First-principles data

| Crystal | Space group | Functional | Result |
|---|---|---|---|
| ordered Zr0.5Ti0.5AgGe2 | P4mm | DFT (r2SCAN) | mean atomic volume 17.3 Å³/atom |
| Cs2PdNp3O12 | R-3m | DFT (r2SCAN) | mean atomic volume 17.4 Å³/atom |
| ordered In0.5Al0.5As | R3m | r²SCAN+rVV10 | B/G 1.92; compressional wave velocity 4.90 km/s; shear wave velocity 2.72 km/s; mean sound velocity vm 3.03 km/s; Debye temperature θD 307 K; lower limit of lattice thermal conductivity 0.67 W/(m K) |
| MgHf3Ru2 | P4/mmm | DFT (r2SCAN) | n(Hf 5d) per atom summed over filled states 3.1; EF-referenced center of mass of the occupied Hf 5d partial DOS -2.45 eV; n(Ru 4d) per atom summed over filled states 7.4; EF-referenced center of mass of the occupied Ru 4d partial DOS -2.88 eV |
| Ti2MoGe | P4/mmm | DFT (r2SCAN) | interband ε2 at 0.5 eV 35; interband ε2 at 0.75 eV 32; interband ε2 at 1 eV 32; interband ε2 at 1.25 eV 29; interband ε2 at 1.5 eV 31; interband ε2 at 2 eV 31 |
| ZrReSi | P-62m | DFT (r2SCAN) | Fermi-level DOS projected onto Zr 4d orbitals (per eV per Zr atom) 0.21; Fermi-level DOS projected onto Re 5d orbitals (per eV per Re atom) 0.39; Fermi-level DOS projected onto Si 3p orbitals (per eV per Si atom) 0.069 |
| LaAgBr4 | C2/m | r²SCAN+rVV10 | mh* along b 0.64 m₀; hole band mass in a direction inclined at 8° to [100] 2.2 m₀; hole effective mass mh* at 8° from the (001) normal 8.5 m₀ |
| TiPtZn | Cmcm | DFT (r2SCAN) | n(Ti 3d) per atom summed over filled states 3.0; EF-referenced center of mass of the occupied Ti 3d partial DOS -2.32 eV; n(Pt 5d) per atom summed over filled states 9.0; EF-referenced center of mass of the occupied Pt 5d partial DOS -4.20 eV; n(Zn 3d) per atom summed over filled states 10; EF-referenced center of mass of the occupied Zn 3d partial DOS -7.59 eV |
| Y3PtSe2 | Fddd | DFT (r2SCAN) | average Bader volume of Y 15.7 Å^3; average Bader volume of Pt 35.5 Å^3; average Bader volume of Se 32.6 Å^3 |
| Y3Ni6Zn5 | Immm | DFT (r2SCAN) | Fermi-level DOS projected onto Y 4d orbitals (per eV per Y atom) 0.84; Fermi-level DOS projected onto Ni 3d orbitals (per eV per Ni atom) 0.56; Fermi-level DOS projected onto Zn 3d orbitals (per eV per Zn atom) 0.014 |
| Y11Pt4Ga9 | Cmmm | DFT (r2SCAN) | bare plasma frequency ωpl 2.99 eV; RMS Fermi velocity 3.78 ×10⁵ m/s; ρ0 × λ 24.1 ×10⁻¹⁶ Ω m²; lowest Drude plasma frequency 2.12 eV; ħω_p (max) 4.22 eV; ρλ along the most favorable axis 12.8 ×10⁻¹⁶ Ω m² |
| C6H8Ag2N4O6S | P-1 | r²SCAN+rVV10 | elastic constant C45 -1.1 GPa; elastic constant C46 -0.8 GPa; elastic constant C56 3.9 GPa |